Formula	Space group	Case	Theory	Remark	Result
an extra Br atom in amorphous Ta2N	-	in one cell, at the highest saddle of the easiest endless path, with nearby atoms Ta 2.53, Ta 2.59, Ta 2.61, Ta 2.64, Ta 2.72, Ta 2.78, Ta 2.84 Å away	r²SCAN	a learned potential made the glass; no mode is imaginary here, as the unstable one also moves the host	lowest of the three normal-mode frequencies of bromine in a rigid host 136 1/cm; partial-Hessian vibrational frequency (only the Br atom displaced, middle of three modes) 171 1/cm; vibration frequency of the stiffest of the three bromine modes in a static host 223 1/cm
silicon on titanium's site in a stack of monoclinic HfO$_{2}$(010) sandwiched between TiN(001) electrodes with 7.5 more oxygen atoms per nm²	-	topmost electrode plane facing the oxide at interface 1, 5 N + 1 O ligands, N$_{s}$ = 9.4×10¹³ cm⁻²	HSE06	one site in one model; far spins add noise; a hybrid's energy for a metal is a doubtful reference; not checked against measurements	formation energy ΔE$_{form}$ at μ$_{e}$ = electrode Fermi energy (reference phases: Si and HCP Ti) 2.78 eV
5-fold site on the ScF$_{3}$(100) surface	-	ligand transfer F* + GaCl3 → Cl* + GaFCl2, which hands Cl to a top Sc atom (originally bonded to 5 F), simulation cell with a 1.62 nm² cross-section parallel to the surface	rev-vdW-DF2//r2SCAN+rVV10	r2SCAN+rVV10 missed its lab check on barriers; no saddle was found	intrinsic barrier from the adsorbed state 2.12 eV
aqueous cleavage of the Ge-O bond of Ge(GeH3)3-OH (a cluster model of germanium) by acid hydrolysis with H3O⁺	-	3 additional explicit water molecules, 1 M etchant, associative mechanism	PBE0-D3(BJ)/SMD//B3LYP-D4	this method missed its lab check; the vibrations don't confirm a saddle	Δ‡G at 25 °C (greatest increase from the reactants or any preceding local minimum) 31.9 kJ mol⁻¹; log₁₀(k$_{TST}$/s⁻¹) per bond (25 °C, [etchant] = 1 M) 7.2
amorphous gallium-zinc oxide (2:1 Ga:Zn)	-	Ga atom (bonded to 4 O; 3.62 Å from the defect) at an O vacancy holding one H (charge +1; as H on metal; the missing O was bonded to 3 Ga; nearest metals Ga at 1.7 Å, Ga at 2.1 Å, Ga at 3.0 Å, Ga at 3.0 Å and Zn at 3.1 Å)	HSE06 on r2SCAN geometries	such values missed their lab check; a learned potential made the glass	⁷¹Ga quadrupolar coupling constant C_Q -10.5 MHz
amorphous phase of In-Ga-Zn-O with 1:3:2 cation stoichiometry	-	Zn atom (bonded to 4 O; 2.53 Å from the defect) at an O vacancy with one H 2.6 Å away (charge -1; as H on metal; the missing O was bonded to 1 Ga and 3 Zn; the metals nearest to the vacant site are Ga at 1.5 Å, Zn at 1.7 Å, Zn at 1.8 Å, Zn at 3.0 Å and Ga at 3.3 Å)	r²SCAN	such values missed their lab check; a learned potential made the glass; metals trap two of the electrons, and in HSE06 such forms are almost never as stable as charge +1; the sign means little, as η is near 1	⁶⁷Zn C_Q 21.5 MHz; asymmetry parameter of the nuclear quadrupole interaction 0.93
ScCl3 adsorbed on Al/Sc-terminated Al3Sc(111) precovered with 8.6 CH3 per nm²	-	1.16 nm² cell	r2SCAN+rVV10//rev-vdW-DF2	the same calculation in rev-vdW-DF2 missed its lab check on clean surfaces; the layer rearranges into a higher form than its reference, and a lower one may exist; it binds differently on the clean surface	ΔE$_{ads}$ relative to the clean surface (positive = weaker adsorption) 1.69 eV
N substituting for O at the 180° domain wall on (010) in ferroelectric orthorhombic (Pca2_1) ZrO$_{2}$	-	tetragonal mode preserved across the wall, polar layers in registry, charge state -1, defect at (0.25, 0.75, 0.25) in the nonpolar parent cell, 3-fold coordinated O site, one defect per 54 Å² of wall	r2SCAN+rVV10	-	min. N bond length (most stable DW site) 2.06 Å; QTAIM (Bader) net charge of N at its lowest-energy position at the domain wall -1.71 e; d$_{min}$(N) in the preferred domain 2.00 Å; Bader atomic charge of N in the domain where it is most stable -1.65 e
pristine Mo(110) slab	-	band of the Si-F stretch of F bonded to Si (one mode per cell) at the reacting site before the step F* + SiF3* → SiF4 (earlier: SiF4 dissociates at its bond to F), cell covering 1.1 square nanometres	PBEsol	-	average length of the bonds undergoing the stretching vibration 1.599 Å
pristine Ir(111) slab	-	band of the rock of CH3 bonded to N (the 3rd highest in wavenumber of 3 such; 5 modes per cell) at the reacting site after the step Ti(NMe2)4 → Ti(NMe2)3* + NMe2*, cell covering 1.0 square nanometres	r2SCAN+rVV10	such values missed their lab check in r2SCAN+rVV10; the product may have lower forms	lowest harmonic normal-mode frequency within the band 1067 1/cm; highest harmonic frequency in the band 1085 1/cm
the reaction Si2H6* → 2 SiH3* on Si-terminated Mo3Si(110) precovered with 3.0 CO per nm²	-	1.35 nm² cell	harmonic transition-state theory on r2SCAN+rVV10//rev-vdW-DF2	the same calculation in rev-vdW-DF2 missed its lab check on clean surfaces' barriers; an adsorbate has partly split	log10(k$_{1}$/s⁻¹), forward step, T = 200 °C 10.9; log10(k$_{1}$/s⁻¹), forward step, T = 300 °C 11.2; log10(k$_{1}$/s⁻¹), forward step, T = 400 °C 11.4
the reactant complex of the gas-phase oxidative addition RuCl2(CO)2 + SiH2Cl2 → RuH(SiHCl2)Cl2(CO)2	-	singlet	ωB97M-V//ωB97X-D3(BJ)	not checked against measurements	ΔH(298 K) relative to separated reactants -67.2 kJ mol⁻¹
transition state of the gas-phase abstraction Ru(cymene)(tmm) + F → Ru(cyclo[C(C(CH3)2)CHCHC(CH3)CHCH])(tmm) + HF	-	doublet path; cymene: p-cymene, tmm: trimethylenemethane	ωB97X-D3(BJ)	-	C···H separation in the bond undergoing cleavage 1.34 Å; bond order (Mayer) of the C–H bond undergoing cleavage 0.47; r(F–H) for the bond being formed 1.20 Å; Mayer bond order of the forming F-H bond 0.42
TiN	Fm-3m	ordered alloy with B on 1 of 8 N sites, neutral Ti8N7B cell of symmetry Fm-3m, in tension along [100], other stresses relaxed	PBEsol	-	σ$_{true}$ (tension, ε = 15%) 32.8 GPa; σ$_{true}$ (tension, ε = 17.5%) 32.0 GPa
amorphous In-Ga-Zn oxide (In:Ga:Zn = 1:3:6)	-	O atom (bonded to 1 Ga and 2 Zn at 1.83 to 1.97 Å) (the higher in coupling of 2 such), defect-free, quenched sample 8	r²SCAN	such values missed their lab check; a learned potential made the glass	¹⁷O quadrupole coupling C_Q (eQV_zz/h) 4.23 MHz; asymmetry parameter of the nuclear quadrupole interaction 0.25
KTaO$_{3}$ with the perovskite structure	-	(110) film at +2% biaxial strain, space group Cmm2	LDA	not checked against measurements	ΔE$_{strain}$ relative to the unstrained structure 56.8 meV per formula unit; mean in-plane stress σ$_{∥}$ (tension positive) 6.6 GPa
gas-phase abstraction Rh(EtCp)(CO)2 + Br → Rh(cyclo[C(CHCH3)CHCHCHCH])(CO)2 + HBr	-	-	ωB97X-D3(BJ)	-	entropy change from separated reactants to the transition state on the doublet potential energy surface at 298 K and 1 bar -117.5 J/(mol K); zero-point energy correction to the activation enthalpy from separated reactants (doublet pathway) -19.6 kJ mol⁻¹
adsorbate-free cubic-phase TaN(100) with structural distortion	-	N atom (bonded to 2 C and Zr, and to Ta of the surface; N-C 1.47 to 1.48 Å, N-Zr 2.33 Å, N-surface Ta 2.33 Å; one of 2 alike) of intact adsorbed Zr(NEtMe)4, adsorbed at a surface density of 0.65 × 10¹⁴ per cm²	PBEsol ΔSCF on r2SCAN+rVV10 geometries	its lab check passed, but had no case like this; the thin slab distorts; the surface is metastable, as it has a lower form; the slab is probably too thin, so it may be 0.4 eV off; the hole is probably overscreened in this small cell	N 1s binding energy (referenced to the Fermi level, calibrated to one measured line) 399.12 eV; N 1s BE shift from the substrate signal 0.48 eV
F on O's site in amorphous Ga-Zn oxide (Ga:Zn = 1:1)	-	at an O site originally bonded to Ga at 1.86 Å, Ga at 1.87 Å, Zn at 1.93 Å, Fermi level at the conduction band minimum, against ½F2 and ½O2	HISS	a learned potential made the glass; not checked against measurements; one site in one model	defect formation energy E^f[X^q] for q = +1 -0.28 eV
β-gallium oxide	C2/m, no. 12	Te at the O position (TeO), charge +2, on the O site with 3 Ga at 1.84 to 1.94 Å, atom: Te with 1 O at 2.04 Å and 4 Ga at 2.53 to 3.11 Å, part of the defect	HSE06 ΔSCF on r2SCAN geometries	such values missed their lab check, which had only other elements	Te 3d core-level shift with respect to Te_O in the 0 charge state 2.56 eV
Si	Fd-3m	Cd on Si's site at the 30° Shockley partial, Burgers vector 1/6⟨112⟩, line along ⟨110⟩, glide plane (111), core structure: glide set, with its core atoms paired along the line, one defect per 15.4 Å of line	dielectric-dependent r2SCAN hybrid on r2SCAN geometries	the same calculation in r2SCAN missed its lab check	segregation energy from the bulk (charge state -1) to the dislocation core (charge state 0), Fermi level at mid-gap, sign chosen so that positive means attraction 1.16 eV
germanium (Ge)	Fd$\bar{3}$m, no. 227	Fe interstitial at the 90° Shockley partial dislocation, Burgers vector 1/6⟨112⟩, line along ⟨110⟩, glide plane (111), core structure: glide set, with the double-period reconstruction, one defect per 16.1 Å of line	r²SCAN	-	d$_{NN}$(Fe), bulk, q = +1 2.51 Å; Löwdin partial charge of Fe in the bulk for the +1 charge state 0.82 e; local magnetic moment of Fe in the bulk host, charge state +1 (Hirshfeld partitioning) 2.67 μB
Al substituting for Ni at the Si-terminated NiSi$_{2}$(111)/N-terminated TiN(111) coincidence interface	-	area per solute 0.88 nm², supercell with 7:12 surface cells, rotation angle 10.9°, in-plane strains in TiN of -2.8% and -2.8%	PBEsol	not checked against measurements; an idealized interface, with no sites tried inside the TiN	solute segregation energy to the energetically preferred site from a substitutional site in bulk NiSi$_{2}$ (negative if bound) -1.97 eV
amorphous indium-zinc oxide (1:3 In:Zn)	-	random O atom, undefected	r2SCAN with half a core hole	such values missed their lab check; a learned potential made the glass	mean E$_{onset}$ at the O K edge (22 sites bonded to 1 In + 3 Zn, threshold 0.25 Mb, broadening 1 eV, calibrated to expt. ZnO peak) 531.73 eV; O K-edge onset for O bonded to 4 Zn (σ = 0.25 Mb, 1 eV broadening, calibrated to expt. ZnO peak, avg. of 9 sites) 532.04 eV; 56-site mean of the normalised first moment M$_{1}$/M$_{0}$ of the O K-edge XAS (528–548 eV integration window, 1 eV broadening, calibrated against the measured ZnO peak) 538.65 eV; spectral centre of mass of the O K-edge absorption (528 to 548 eV, 1 eV smearing, calibrated using the measured peak of ZnO, minimum among 56 sites) 538.03 eV; O K-edge absorption centroid (528–548 eV, 1 eV broadening, calibrated to the measured ZnO peak, maximum over 56 sites) 539.35 eV; 1-standard-deviation spread in the center of gravity of the O K-edge absorption spectrum over 56 sites 0.28 eV